At the DFT-r2SCAN level, an O atom (neighbours In at 2.13 Å (which has 5 O), Ga at 2.17 Å (5 O), In at 2.21 Å (5 O), In at 2.25 Å (6 O); 2.35 Å from the defect) at an O vacancy (charge +2; the missing O was bonded to 3 In and 1 Zn; nearest metals In at 2.2 Å, In at 2.4 Å, Zn at 2.5 Å, In at 2.5 Å and Zn at 3.1 Å) in a-InGaZnO$_4$ (remark: not checked against measurements; a learned potential made the glass; without the cell's charged background, about 0.2 eV higher per unit of positive charge; with the core hole its sign may differ) shows an initial-state oxygen 1s core-electron binding energy minus its mean value in the film without defects of 0.76 eV and an initial-state chemical shift of the O 1s XPS binding energy from the same atom's defect-free value of 0.94 eV.
According to r²SCAN+rVV10 + harmonic transition-state theory on rescaled r²SCAN geometries and vibrations, P$_\text{i}$ diffusion in RuAl (ruthenium monoaluminide) (Pm-3m) (P2 pressure of 1 bar, dilute limit assumed, compound phases excluded) (remark: not checked against measurements) has a log₁₀ of the permeability Φ (atoms m⁻¹ s⁻¹) at 100 °C of -11.0, a log₁₀ of the permeability Φ (atoms m⁻¹ s⁻¹) at 400 °C of 1.7 and a log₁₀ of the permeability Φ (atoms m⁻¹ s⁻¹) at 800 °C of 7.6.